We ran r2SCAN on YSc2Ir (Pnma) and found that its calculated Eg (with SOC) is 0.00 eV.
When Th2MgRuTl (P2_1/m) is calculated with r2SCAN, the calculated Eg (with SOC) is 0.00 eV.
We ran HSE06 on Mg2ZnBi2 (Ibam) and found that its calculated Eg (with SOC) is 0.00 eV.
Measurements on YCI (C2/m) find a band gap of 0 eV (a metal, no gap). We ran HSE06 on YCI (C2/m) and found that its calculated Eg (with SOC) is 0.00 eV.
When Hf3Zr3FeGa2 (P-62m) is calculated with r2SCAN, the calculated Eg (with SOC) is 0.00 eV.
When MgHfIrGa (F-43m) is calculated with r2SCAN, the calculated Eg (with SOC) is 0.00 eV.
When CeAu2Ge2 (C2/m) is calculated with r2SCAN, the calculated Eg (with SOC) is 0.00 eV.
We ran r2SCAN on Yb3Ir3Ga8 (Immm) and found that its calculated Eg (with SOC) is 0.00 eV.
We ran r2SCAN on IrPt3B2 (C2/m) and found that its calculated Eg (with SOC) is 0.00 eV.
We ran r2SCAN on MgPd12Au3 (P4/mmm) and found that its calculated Eg (with SOC) is 0.00 eV.
When PaRhIn5 (P4/mmm) is calculated with r2SCAN, the calculated Eg (with SOC) is 0.00 eV.
When Na3Pa2ZrTe6 (C2/m) is calculated with r²SCAN+rVV10, the calculated Eg (with SOC) is 0.00 eV.
We ran HSE06 on Sr3GaSb (C2/m) and found that its calculated Eg (with SOC) is 0.00 eV.
We ran r2SCAN on LaYAu4 (P4/mmm) and found that its calculated Eg (with SOC) is 0.00 eV.
We ran HSE06 on CaBi3O6 (R-3) and found that its calculated Eg (with SOC) is 0.00 eV.
When Mg2Pt9Cu (P4/mmm) is calculated with r2SCAN, the calculated Eg (with SOC) is 0.00 eV.
We ran r²SCAN+U on BiMgFe2O6 (R3) and found that its calculated Eg (with SOC) is 0.00 eV.
We ran r2SCAN on WMnCo (Imma) and found that its calculated Eg (with SOC) is 0.00 eV.
We ran r2SCAN on Nb7Pt (R-3m) and found that its calculated Eg (with SOC) is 0.00 eV.
When Ta4Nb5Ru (P4/mmm) is calculated with r2SCAN, the calculated Eg (with SOC) is 0.00 eV.
We ran HSE06 on AuGeSe (Pca21) and found that its calculated Eg (with SOC) is 0.00 eV.
When NiPt2Ag (R3m) is calculated with r2SCAN, the calculated Eg (with SOC) is 0.00 eV.
When Na4Pa3NbN8 (R-3m) is calculated with HSE06, the calculated Eg (with SOC) is 2.11 eV.
When Y2Rh4PtB4 (Fmmm) is calculated with r2SCAN, the calculated Eg (with SOC) is 0.00 eV.
We ran r2SCAN on Ag6Sn (R-3m) and found that its calculated Eg (with SOC) is 0.00 eV.
When Ac2UPuN4 (P2/m) is calculated with r2SCAN, the calculated Eg (with SOC) is 0.00 eV.
When YNi5Sn2 (Immm) is calculated with r2SCAN, the calculated Eg (with SOC) is 0.00 eV.
When PdTeSe (P3m1) is calculated with HSE06, the calculated Eg (with SOC) is 0.00 eV.
We ran HSE06 on PbPd2O4 (I4_1/a) and found that its calculated Eg (with SOC) is 0.00 eV.
When Nb6FeSn (Pm-3) is calculated with r2SCAN, the calculated Eg (with SOC) is 0.00 eV.
We ran HSE06 on La4SbAs2P (P2/m) and found that its calculated Eg (with SOC) is 0.00 eV.
We ran r2SCAN on Sr2Au3Zn5 (P-4m2) and found that its calculated Eg (with SOC) is 0.00 eV.